Calculated properties

crystal, symmetry, system, method, remark, formation energy [eV]
HfZrCN, P4/mmm, "neutral N interstitial, 32-atom cell, from the pure elements", optB86b-vdW, doubtful: it includes the strain energy of another functional's geometry, 2.69
Cd2SSe, R-3m, "neutral Se-on-S antisite, 28-atom cell, from the pure elements", SevenNet-0 (machine-learned potential), -, 0.05
WMo2S3Se3, "Cm, no. 8", "neutral V_Mo defect (next to 2 S and 4 Se), 27-atom simulation cell, with respect to the elemental phases", SevenNet-0+D3(BJ) (machine-learned potential), -, 3.87
TaMoC2, P-6m2, "neutral Ta vacancy, 36-atom cell, from the pure elements", rev-vdW-DF2, doubtful: it includes the strain energy of another functional's geometry, 5.00
TaNbO5, "Pm, no. 6", "neutral H_i defect, 28-atom simulation cell, with respect to the elemental phases", PBE, -, 2.41
HfZrCu2Si4, P4mm, "neutral Si-on-Cu antisite, 32-atom cell, from the pure elements", PET-OMat-S (machine-learned potential), -, 0.49
Ga2AlPAs2, "Pm, no. 6", "neutral P_Al defect (next to 1 As and 3 P), 24-atom simulation cell, with respect to the elemental phases", SevenNet-l3i5 (machine-learned potential), -, 2.42
Mg3CdF8, "Pmmm, no. 47", "neutral V_Mg defect (site 3 of 3), 36-atom simulation cell, with respect to the elemental phases", PBE, doubtful: it includes the strain energy of another functional's geometry, 12.51
HfTa2Ge6, "C222, no. 21", "neutral V_Ta defect, 36-atom simulation cell, with respect to the elemental phases", PET-OMat-S (machine-learned potential), -, 2.66
Mo3WS5Se3, "P3m1, no. 156", "neutral W_Mo defect (site 3 of 3), 36-atom simulation cell, with respect to the elemental phases", PBE+D3(BJ), -, 0.25
WMo3Se3Te5, "Pm, no. 6", "neutral V_Se defect (next to 2 Mo and 1 W), 24-atom simulation cell, with respect to the elemental phases", PBE+D3(BJ), -, 2.56
PtCuAl3, "P-3m1, no. 164", "neutral Cu_i defect, 30-atom simulation cell, with respect to the elemental phases", PBE, -, 0.08